Simulation summary

DFT-r2SCAN run on FeNiRh2Zn2 (space group P-3m1, no. 164) finished: cell volume per atom = 12.8 Å3/atom
DFT-r2SCAN run on NaTa7Nb2C9 (space group P2/m) finished: bulk modulus B0 = 265 GPa
derived from a search for surface states (r2SCAN) run on MgZnBe2Te4 (space group I-4) finished: fraction of the bulk semilocal band gap retained at the surface = 94 %
r2SCAN+rVV10 run on BC2N (space group Pmm2) finished: bulk modulus B0 = 414 GPa [measured: BC2N (cubic): bulk modulus 282 GPa (298 K, extrapolated to zero pressure, X-ray diffraction compression)]